Calculated properties

Formula & Case & Theory & Remark & Result \\
\hline
amorphous In-Ga-Zn oxide (In:Ga:Zn = 2:1:1) & O atom (bonded to 3 In and 1 Ga at 1.96 to 2.35 Å), defect-free, quenched sample 1 & r2SCAN with semicore states & such values missed their lab check; a learned potential made the glass & ¹⁷O QCC (C_Q) 3.63 MHz \\
low-density a-InGaZnO₄ (ρ = 4.75 g/cm³) & O atom (bonded to 2 In and 2 Zn; 3.92 Å from the defect) at interstitial H (charge -1; as a hydroxyl; nearest metals Zn at 2.5 Å, In at 2.9 Å, Ga at 3.3 Å, Ga at 3.4 Å and Zn at 3.6 Å) & LAK on r2SCAN geometries & such values missed their lab check; a learned potential made the glass; it may ionize in a larger cell; metals trap two of the electrons, and in HSE06 such forms are almost never as stable as charge +1 & ¹⁷O QCC (C_Q) -2.53 MHz \\
amorphous InGaZnO_x (In/Ga/Zn molar ratio 2/2/1) & O atom (bonded to 1 In and 2 Ga at 1.81 to 2.09 Å), quenched, defect-free, sample ID 5 & HSE06 on r2SCAN geometries & such values missed their lab check; a learned potential made the glass & ¹⁷O QCC (C_Q) 3.92 MHz \\
amorphous InGaZnO_x (In/Ga/Zn molar ratio 3/1/2) & O atom (bonded to 2 In and 2 Zn at 1.89 to 2.34 Å), quenched, defect-free, sample ID 7 & HSE06 on r2SCAN geometries & such values missed their lab check; a learned potential made the glass & ¹⁷O QCC (C_Q) 2.78 MHz \\
amorphous InGaZnO_x (In/Ga/Zn molar ratio 1/4/1) & O atom (bonded to 3 Ga at 1.84 to 1.91 Å), quenched, defect-free, sample ID 2 & r²SCAN & such values missed their lab check; a learned potential made the glass & ¹⁷O QCC (C_Q) 5.62 MHz; asymmetry ηQ of the quadrupole coupling tensor 0.34 \\
amorphous In₂O₃ & O atom (bonded to 3 In; to 4 In without the defect; 2.04 Å from the defect) at interstitial H (charge -1; as a hydroxyl; nearest metals In at 2.6 Å, In at 2.7 Å, In at 3.0 Å, In at 3.1 Å and In at 3.2 Å) & HSE06 on r2SCAN geometries & such values missed their lab check; a learned potential made the glass; it may ionize in a larger cell; metals trap two of the electrons, and in HSE06 such forms are almost never as stable as charge +1; includes a lasting rearrangement of the glass & ¹⁷O QCC (C_Q) 3.48 MHz \\
amorphous InGaZnO_x (In/Ga/Zn molar ratio 3/1/1) & O atom (bonded to 2 Ga and 1 Zn; 2.58 Å from the defect) at an O vacancy holding one H (charge +1; as H on metal; the missing O was bonded to 2 In and 1 Ga; nearest metals Ga at 1.6 Å, In at 2.2 Å, In at 2.6 Å, In at 3.2 Å and In at 3.6 Å) & r²SCAN & such values missed their lab check; a learned potential made the glass & ¹⁷O QCC (C_Q) -4.26 MHz; asymmetry ηQ of the quadrupole coupling tensor 0.85 \\
amorphous InGaZnO_x (In/Ga/Zn molar ratio 2/1/2) & O atom (bonded to 1 In, 1 Ga and 1 Zn at 1.90 to 2.08 Å), quenched, defect-free, sample ID 1 & r2SCAN with semicore states & such values missed their lab check; a learned potential made the glass & ¹⁷O QCC (C_Q) 3.15 MHz \\
amorphous InGaZnO_x (In/Ga/Zn molar ratio 4/2/3) & O atom (bonded to 1 In, 2 Ga and 1 Zn; to 2 In and 2 Ga without the defect; 3.77 Å from the defect) at interstitial H (charge -1; as a hydroxyl; nearest metals Ga at 2.4 Å, Zn at 2.6 Å, Zn at 2.8 Å, In at 2.9 Å and Ga at 3.0 Å) & HSE06 on r2SCAN geometries & such values missed their lab check; a learned potential made the glass; metals trap two of the electrons, and in HSE06 such forms are almost never as stable as charge +1 & ¹⁷O QCC (C_Q) -3.97 MHz \\
amorphous InGaZnO_x (In/Ga/Zn molar ratio 1/2/1) & O atom (bonded to 2 In, 1 Ga and 1 Zn at 1.81 to 2.34 Å), quenched, defect-free, sample ID 2 & r2SCAN with semicore states & such values missed their lab check; a learned potential made the glass & ¹⁷O QCC (C_Q) -3.19 MHz \\
amorphous InGaZnO_x (In/Ga/Zn molar ratio 10/1/1) & O atom (bonded to 3 In and 1 Zn at 2.08 to 2.21 Å), quenched, defect-free, sample ID 4 & HSE06 on r2SCAN geometries & such values missed their lab check; a learned potential made the glass & ¹⁷O QCC (C_Q) 2.93 MHz \\
indium zinc oxide (amorphous, 5 In per 1 Zn) & O atom (bonded to 3 In; 3.58 Å from the defect) at an O vacancy (charge +2; the missing O was bonded to 4 In; nearest metals In at 2.1 Å, In at 2.2 Å, In at 2.4 Å, In at 2.8 Å and In at 3.6 Å) & r²SCAN & such values missed their lab check; a learned potential made the glass & ¹⁷O QCC (C_Q) 3.45 MHz; asymmetry ηQ of the quadrupole coupling tensor 0.64 \\
indium zinc oxide (amorphous, 2 In per 1 Zn) & O atom (bonded to 3 In at 2.10 to 2.15 Å), quenched, defect-free, sample ID 1 & r2SCAN with semicore states & such values missed their lab check; a learned potential made the glass & ¹⁷O QCC (C_Q) 5.02 MHz \\
amorphous InGaZnO_x (In/Ga/Zn molar ratio 1/1/2) & O atom (bonded to 2 In and 1 Zn at 1.85 to 2.13 Å), quenched, defect-free, sample ID 2 & HSE06 on r2SCAN geometries & such values missed their lab check; a learned potential made the glass & ¹⁷O QCC (C_Q) 6.15 MHz \\
amorphous InGaZnO_x (In/Ga/Zn molar ratio 1/1/4) & O atom (neighbours Zn at 1.83 Å (which has 3 O), Zn at 1.92 Å (4 O), In at 2.12 Å (6 O), Zn at 2.50 Å (5 O); 3.26 Å from the defect) at an O vacancy holding one H (charge +1; as H on metal; the missing O was bonded to 1 In and 2 Zn; nearest metals Zn at 1.8 Å, In at 2.0 Å, Zn at 3.0 Å, Zn at 3.1 Å and Ga at 3.1 Å) & r²SCAN & such values missed their lab check; a learned potential made the glass & ¹⁷O QCC (C_Q) 3.80 MHz; asymmetry ηQ of the quadrupole coupling tensor 0.20 \\
amorphous InGaZnO_x (In/Ga/Zn molar ratio 3/2/1) & O atom (bonded to 2 In and 2 Ga; 3.41 Å from the defect) at an O vacancy holding one H (charge +1; as H on metal; the missing O was bonded to 2 In and 1 Zn; nearest metals In at 1.9 Å, Zn at 2.3 Å, In at 2.6 Å, Ga at 2.9 Å and Ga at 3.3 Å) & HSE06 on r2SCAN geometries & such values missed their lab check; a learned potential made the glass; includes a lasting rearrangement of the glass & ¹⁷O QCC (C_Q) -3.14 MHz \\